Calculated properties

LAK on r2SCAN geometries gives heavily Cd-doped InAlP2 (P-4m2) with 6.25% substitution on the In sublattice (6.8×10²⁰ cm⁻³) (ordered alloy, periodic array of neutral dopants, at the undoped r2SCAN lattice, no spin-orbit coupling) (remark: the same calculation in HSE06 missed its lab check) an optical effective mass of the valence-band holes of 0.730 mₑ and an unscreened free-carrier plasma energy of 1.13 eV. HSE06 on r2SCAN geometries predicts that cubic BN (F-43m) doped with C on 3.12% of the N sites (2.7×10²¹ cm⁻³) (periodic array of neutral dopants, at the undoped r2SCAN lattice, site symmetry -43m, no spin-orbit coupling) (remark: this method missed its lab check; another form is close in energy, and other methods may prefer it; the mass is rough, as the band is strongly mixed) has an optical effective mass of the valence-band holes of 0.748 mₑ and an unscreened free-carrier plasma energy of 2.21 eV. LAK on r2SCAN geometries gives Cd-doped InAlP2 (P-4m2, 1.4×10²¹ cm⁻³, 12.5% of In sites substituted) (ordered alloy, periodic array of neutral dopants, at the undoped r2SCAN lattice, no spin-orbit coupling) (remark: the same calculation in HSE06 missed its lab check) an optical effective mass of the valence-band holes of 0.782 mₑ and an unscreened free-carrier plasma energy of 1.55 eV. TASK on r2SCAN geometries gives SiGe (F-43m) with Be on 1.56% of the Si sites (3.7×10²⁰ cm⁻³) (ordered alloy, periodic array of neutral dopants, at the undoped r2SCAN lattice, no spin-orbit coupling) (remark: the same calculation in HSE06 missed its lab check) an optical effective mass of the valence-band holes of 0.306 mₑ and an unscreened free-carrier plasma energy of 1.82 eV. TASK on r2SCAN geometries predicts that AlSb:C (F-43m, N_C = 2.7×10²⁰ cm⁻³, 1.56% of Sb sites) (periodic array of neutral dopants, at the undoped r2SCAN+rVV10 lattice, no spin-orbit coupling) (remark: the same calculation in HSE06 missed its lab check) has an optical effective mass of the valence-band holes of 0.404 mₑ and an unscreened free-carrier plasma energy of 0.956 eV. TASK on r2SCAN geometries predicts that P4̅m2 InAlP2 with C at 3.4×10²⁰ cm⁻³ on 1.56% of P sites (ordered alloy, periodic array of neutral dopants, at the undoped r2SCAN lattice, no spin-orbit coupling) (remark: the same calculation in HSE06 missed its lab check) has an optical effective mass of the valence-band holes of 0.592 mₑ and an unscreened free-carrier plasma energy of 0.890 eV. TASK on r2SCAN geometries gives heavily Zn-doped Si3Ge (P-4m2) with 6.25% substitution on the Ge sublattice (7.5×10²⁰ cm⁻³) (ordered alloy, periodic array of neutral dopants, at the undoped r2SCAN lattice, no spin-orbit coupling) (remark: the same calculation in HSE06 missed its lab check; the band is ill-defined at some k-points) an optical effective mass of the valence-band holes of 0.372 mₑ and an unscreened free-carrier plasma energy of 2.37 eV. LAK on r2SCAN geometries predicts that AlSb:Ge (F-43m, N_Ge = 5.4×10²⁰ cm⁻³, 3.12% of Sb sites) (periodic array of neutral dopants, at the undoped r2SCAN+rVV10 lattice, no spin-orbit coupling) (remark: the same calculation in HSE06 missed its lab check) has an optical effective mass of the valence-band holes of 0.423 mₑ and an unscreened free-carrier plasma energy of 1.32 eV. HSE06 on r2SCAN+rVV10 geometries predicts that As-doped 2H-MoS2 (P63/mmc) with 1.56% of S sites substituted (5.8×10²⁰ cm⁻³) (bulk layered crystal, periodic array of neutral dopants, at the undoped r2SCAN+rVV10 lattice, no spin-orbit coupling) (remark: this method missed its lab check) has an optical effective mass of the valence-band holes of 0.796 mₑ and an unscreened free-carrier plasma energy of 0.999 eV. r²SCAN predicts that AlSb:Mg (F-43m, [Mg] = 1.1×10²¹ cm⁻³, 6.25% of the Al sublattice) (periodic array of neutral dopants, at the undoped r2SCAN+rVV10 lattice, no spin-orbit coupling) (remark: the same calculation in HSE06 missed its lab check) has an optical effective mass of the valence-band holes of 0.470 mₑ and an unscreened free-carrier plasma energy of 1.77 eV. r²SCAN predicts that AlSb:C (F-43m, N_C = 5.4×10²⁰ cm⁻³, 3.12% of Sb sites) (periodic array of neutral dopants, at the undoped r2SCAN+rVV10 lattice, no spin-orbit coupling) (remark: the same calculation in HSE06 missed its lab check) has an optical effective mass of the valence-band holes of 0.427 mₑ and an unscreened free-carrier plasma energy of 1.31 eV.